According to HSE06@PBE, ordered GeSe0.5Te0.5 [P21/m, #11] has a calculated band gap of 0.49 eV.
According to PET-MAD-S 1.6+D3(BJ) (machine-learned potential), CdCu2GeS2Te2 [Fmm2, #42] has a formation energy of -0.35 eV per atom.
According to DFT (PBEsol), CaCo3CuB [P6/mmm] (-0.75% biaxial strain in the (0001) plane) has a net magnetic moment of 0.40 μB per atom.
According to RPA@PBEsol, Pd5Fe [P4/mmm, #123] (remark: doubtful: it includes the strain energy of another functional's geometry) has a formation energy of -0.12 eV per atom.
At the DFT (LDA) level, CdCr2C [Cm, #8] (120° spin-spiral state) (remark: doubtful) shows a largest spin moment on one atom of 0.001 μB and an energy relative to the parallel start of -0.001 meV per Cr atom.
At the r2SCAN+rVV10 level, PdSnSe4 [C2/m] (started as C2/m) shows a bulk modulus of 44 GPa.
At the LDA+SOC level, Y4AsSb2Se [P2/m, #10] shows a density of states within about 0.2 eV of the Fermi level of 0.261 states/eV per atom.
In the lab, unstrained AlAs (F-43m) shows a longitudinal speed of sound of 5.7 km/s (approximate, derived from GaAs/AlAs superlattice line frequencies with elastic model, along growth axis, Raman folded acoustic phonons). In the lab, unstrained AlAs (cubic, F-43m) shows a Debye temperature of 417 K (300 K). In the lab, unstrained AlAs (zincblende, F-43m) shows a Poisson's ratio of 0.3. According to DFT (r2SCAN), AlAs [Pa-3] (on the lattice of GaAs) has a Poisson's ratio (Hill average) of 0.223, a longitudinal speed of sound in a polycrystal of 5.949 km/s, a transverse speed of sound in a polycrystal of 3.552 km/s and an elastic Debye temperature of 423.6 K.